Relaxed structures from a DFT study of the aqueous oxidation of the Si-Si bond of Si(OH)3-SiH2BH3⁻ (a cluster model of boron-doped silicon) by HO2⁻; 3 further explicit waters, multistep oxidation

They can include metastable forms and fragments. Learned potentials proposed many of the starting structures.

The reactants' complex (1 B, 15 H, 8 O and 2 Si atoms, charge -2, singlet), relaxed in B3LYP-D4 in a continuum of water:
26
pbc="F F F"
B -2.619 -1.096 0.258
Si -0.943 -2.152 0.699
Si 1.166 -1.254 0.156
O 1.331 -0.714 -1.346
O 1.471 0.011 1.244
O 2.392 -2.386 0.409
O 2.462 2.075 -0.383
O 2.707 1.422 -1.651
O -0.732 1.576 1.839
O -0.105 2.8 -0.61
O -0.803 0.631 -2.142
H -3.605 -1.748 0.622
H -2.691 -0.913 -0.964
H -2.63 -0.004 0.839
H -0.916 -3.508 0.039
H -0.818 -2.513 2.159
H -1.479 1.021 1.543
H 1.963 0.751 0.82
H 2.419 -2.79 1.29
H 2.186 0.535 -1.55
H -0.413 2.071 -1.208
H 0.053 0.988 1.722
H 1.533 2.439 -0.494
H -0.388 2.494 0.282
H 0.003 0.088 -1.875
H -1.544 0.178 -1.697

The products' complex (1 B, 15 H, 8 O and 2 Si atoms, charge -2, singlet), relaxed in B3LYP-D4 in a continuum of water:
26
pbc="F F F"
B 2.662 0.38 0.793
Si 1.371 -0.003 2.266
Si -1.326 0.526 0.736
O -1.091 2.083 0.217
O -2.786 0.553 1.535
O -0.27 0.181 1.933
O -0.258 0.101 -2.786
O -1.299 -0.525 -0.466
O 0.609 -2.385 -0.383
O -3.472 -1.908 -1.05
O 1.032 2.177 -1.548
H 2.436 -0.301 -0.215
H 3.788 0.108 1.231
H 2.63 1.584 0.505
H 1.469 -1.396 2.83
H 1.582 0.851 3.49
H -0.348 2.205 -0.422
H -3.571 0.626 0.974
H -3.758 -2.318 -0.221
H 1.398 -1.826 -0.284
H -0.68 -0.157 -1.905
H -0.136 -1.718 -0.39
H -2.651 -1.384 -0.805
H 0.304 -0.651 -3.023
H 1.68 1.779 -0.933
H 0.684 1.419 -2.08

An intermediate (1 B, 15 H, 8 O and 2 Si atoms, charge -2, singlet), relaxed in B3LYP-D4 in a continuum of water:
26
pbc="F F F"
B 1.629 -2.027 0.234
Si -0.358 -1.768 0.612
Si -1.118 0.482 0.672
O -0.559 0.744 2.353
O -0.104 1.759 0.165
O -2.696 0.957 1.088
O -1.605 0.199 -1.09
O -2.191 1.34 -1.824
O 0.395 -0.646 -2.726
O 2.139 0.514 2.61
O 0.462 2.199 -2.443
H 2.013 -1.261 -0.662
H 1.835 -3.198 -0.11
H 2.292 -1.796 1.254
H -0.77 -2.33 1.952
H -1.23 -2.561 -0.328
H -0.976 0.145 2.988
H 0.364 2.192 0.893
H -3.303 0.922 0.334
H -1.384 1.783 -2.175
H 1.051 -0.981 -2.086
H -0.378 -0.406 -2.152
H 1.154 0.622 2.56
H 2.299 -0.279 2.066
H 0.638 1.278 -2.726
H 0.4 2.116 -1.459
